| Compound | Case | Functional | Remark | Result |
|---|---|---|---|---|
| PbF2(111) in the β phase | ligand transfer F* + SiCl2(CH3)2 → Cl* + SiFCl(CH3)2, which hands Cl to a top Pb atom (originally bonded to 7 F), 1.35 nm² cell | RPBE//r2SCAN+rVV10 | not checked against measurements | most strongly bound state energy found, relative to the isolated reactants 0.37 eV |
| amorphous HfF4 (a-HfF4) | ligand transfer F* + Ga(CH3)3 → CH3* + GaF(CH3)2, which hands CH3 to a top Hf atom (originally bonded to 6 F), 1.39 nm² cell | ωB97M-V//r2SCAN+rVV10 | not checked against measurements; one site of one small amorphous model | most strongly bound state energy found, relative to the isolated reactants -1.11 eV; ΔE_reaction, most strongly bound state found to noninteracting products 2.09 eV |
| GaF3(01-12) with one added GaF3 unit | ligand transfer F* + AlCl(CH3)2 → CH3* + AlFCl(CH3), which hands CH3 to the added Ga atom (originally bonded to 6 F), 2.01 nm² cell | rev-vdW-DF2//r2SCAN+rVV10 | not checked against measurements | most strongly bound state energy found, relative to the isolated reactants -3.62 eV; ΔE_reaction, most strongly bound state found to noninteracting products 2.05 eV |
| AlF3/α-AlF3(01-12) with one AlF3 unit added | ligand transfer F* + BBr3 → Br* + BFBr2, which hands Br to the added Al atom (originally bonded to 5 F), 1.92 nm² cell | ωB97M-V//r2SCAN+rVV10 | not checked against measurements | most strongly bound state energy found, relative to the isolated reactants -1.60 eV; ΔE_reaction, most strongly bound state found to noninteracting products 1.21 eV |
| (100) ScF3 at the fivefold site | ligand transfer F* + GaCl3 → Cl* + GaFCl2, which hands Cl to a top Sc atom (originally bonded to 5 F), 1.62 nm² cell | HSE06-D3(BJ)//r2SCAN+rVV10 | not checked against measurements | most strongly bound state energy found, relative to the isolated reactants -2.23 eV; ΔE_reaction, most strongly bound state found to noninteracting products 2.70 eV |
| (01-12) facet of InF3 | ligand transfer F* + SnCl4 → Cl* + SnFCl3, which hands Cl to a top In atom (originally bonded to 6 F), 1.17 nm² cell | ωB97M-V//r2SCAN+rVV10 | not checked against measurements | most strongly bound state energy found, relative to the isolated reactants -1.67 eV; ΔE_reaction, most strongly bound state found to noninteracting products 1.69 eV |
| (0001) facet of LaF3 | ligand transfer F* + BCl3 → Cl* + BFCl2, which hands Cl to a top La atom (originally bonded to 9 F), 1.33 nm² cell | r2SCAN+rVV10 | not checked against measurements | most strongly bound state energy found, relative to the isolated reactants -2.12 eV; ΔE_reaction, most strongly bound state found to noninteracting products 1.36 eV |
| fluorinated hexagonal wurtzite (P6_3mc) ZnO(10-10) with 11.9 F/nm² | ligand transfer F* + SiCl3(CH3) → Cl* + SiFCl2(CH3), which hands Cl to a top Zn atom (originally bonded to 4 F and 1 O), 1.34 nm² cell | HSE06-D3(BJ)//r2SCAN+rVV10 | not checked against measurements; the surface is metastable, as it has a lower form | most strongly bound state energy found, relative to the isolated reactants -1.70 eV; ΔE_reaction, most strongly bound state found to noninteracting products 0.64 eV |